compound  system  functional  unrelaxed formation energy E_f [eV]  variation of the total magnetic moment [Bohr magnetons]
monoclinic Cu2SiS3  neutral sulfur vacancy (V_{S}), Wyckoff 4a, (x, y, z) = (0.37, 0.42, 0.12), S-rich chemical potentials  DFT (r2SCAN)  3.54  0.0